Computed values

compound & space group & case & method & remark & result & experiment \\
\hline
trigonal CsLuW$_{2}$O$_{8}$ & P-3m1 & - & HSE06 & - & magnetization M 0.0 μ_B/atom & - \\
tetragonal PbLa$_{2}$S$_{4}$ & I-42d & - & r2SCAN & - & calculated E$_{g}$ (direct) 2.64 eV & - \\
LiPbBr3 & R3c & gap: HSE06, wavelength: 589, thickness: 500 & an independent-particle absorption spectrum with spin-orbit coupling (PBE, with HSE06's shift) & - & calculated optical absorption edge minus bandgap (with SOC) 0.07 eV; spread of the absorption onset energy E$_{onset}$ between polarisations (with SOC) 0.00 eV; absorption coefficient at 589 nm with SOC 0.00 per μm; maximum theoretical photovoltaic efficiency of a 500 nm thick absorber layer including spin-orbit coupling 1.4 %; refractive index at 589 nm including spin-orbit coupling 2.32; birefringence Δn at 589 nm including spin-orbit coupling 0.081 & - \\
CaBe2Ge2-type CeNi$_{2}$As$_{2}$ & - & - & r2SCAN & - & calculated bandgap energy 0.0 eV & - \\
Ra2MgCl6 & P21/c & - & r2SCAN+rVV10 & - & heat of formation -2.7 eV/atom & - \\
tetragonal Cs$_{6}$Po$_{2}$BrCl & P4mm & - & r2SCAN+rVV10 & - & ρ 4.31 g/cm3; crystal binding energy relative to isolated atoms 2.76 eV/atom & - \\
trigonal LiMnCrF$_{6}$ & P-31c & - & r2SCAN+U & - & cell volume per atom 11 Å^3/atom & - \\
trigonal FeNbI$_{6}$ & P-31m & - & HSE06 & - & HSE06 band gap 1.00 eV & - \\
monoclinic Zn$_{2}$AlSi$_{2}$N$_{5}$ & P2$_{1}$ & - & PBE & - & magnetization M 0.0 μ_B/atom & - \\
rhombohedral KTeO$_{3}$ & R3 & - & r2SCAN+rVV10 & - & ρ 4.43 g/cm3; crystal binding energy relative to isolated atoms 3.80 eV/atom & - \\
triclinic AsN$_{3}$S$_{20}$Cl$_{4}$ & P1 & - & r2SCAN+D4 & - & cell volume per atom 28 Å^3/atom & - \\
YbSb2O4Br & P4/mmm & - & r2SCAN & - & heat of formation -2.0 eV/atom & - \\
orthorhombic NaLaAs$_{2}$ & Cmcm & - & PBE & - & cell volume per atom 26 Å^3/atom & - \\
FeSi-type chromium monosilicide & - & - & PBE & - & heat of formation -0.3 eV/atom & formation enthalpy -53.6 kJ/mol \\
orthorhombic Zr$_{4}$Ga$_{2}$As$_{3}$S$_{3}$ & Cmm2 & - & PBE & - & heat of formation -1.1 eV/atom & - \\
orthorhombic AlSi$_{2}$P$_{5}$ & Pmmn & - & r2SCAN & - & heat of formation -0.2 eV/atom & - \\
cubic In$_{2}$ZrBr$_{6}$ & Fm-3m & - & rev-vdW-DF2 & - & ρ 4.64 g/cm3; energy above the lowest-energy combination of other phases 20 meV atom⁻¹ & - \\
cubic KRuWO$_{6}$ & F-43m & - & r2SCAN & - & ρ 6.19 g/cm3; crystal binding energy relative to isolated atoms 5.35 eV/atom; density of states at the Fermi level 0.101 per eV per atom & - \\
trigonal MnTiN$_{2}$ & P3m1 & - & r2SCAN & - & energy lowering from the most stable collinear to a spiral spin structure 36.4 meV per magnetic atom; spin-spiral twist rate q 787 ° per nm; modulation period of the spiral spin structure 5 Å; departure from collinearity between the closest mutually rotated neighbouring moments in the spiral 60 ° & - \\
monoclinic NbS$_{2}$Br$_{2}$ & C2/m & - & r2SCAN+rVV10 & - & energy cost of exfoliation per unit area (ΔE$_{exf}$) 14.4 meV Å⁻²; depth of the highest occupied state below the vacuum level in an isolated layer 5.89 eV; net magnetic moment per unit area of a freestanding monolayer 0 μB per nm²; calculated ΔE (lowest direct gap − fundamental gap, free-standing 1L) 0.02 eV; calculated band gap shift of the free-standing single layer relative to the bulk 0.26 eV & - \\
rhombohedral potassium calcium trichloride & R3c & - & r2SCAN & - & magnetization M 0.0 μ_B/atom & - \\
monoclinic caesium lead chloride & C2/c & - & r2SCAN+rVV10 & - & calculated bandgap energy 4.0 eV & - \\
orthorhombic CsSmMnSe$_{3}$ & Cmcm & - & PBE & 4f moments left out & largest atom-resolved magnetic moment 3.92 μ_B; spontaneous magnetization 0.00 T; ferromagnetic stabilization energy relative to the lowest competing magnetic order -103 meV per magnetic atom & - \\
monoclinic PbCoTe$_{2}$O$_{6}$ & P2$_{1}$ & - & PET-OMat, harmonic, on a structure that the potential relaxed and DFT didn't & - & lowest zone-center optical phonon frequency (MLIP, imaginary shown as negative) 41 1/cm; ω$_{max}$(Γ) (MLIP, no LO-TO splitting) 710 1/cm; phonon ω$_{min}$ over cell-doubling q (ML potential, < 0 if imaginary) 28 1/cm; wavenumber of the largest imaginary mode from a machine-learned force field (written as negative, 0 if absent) 0 1/cm; highest phonon wavenumber calculated with a machine-learning force field 732 1/cm; MLIP-predicted mean phonon wavenumber 277 1/cm & - \\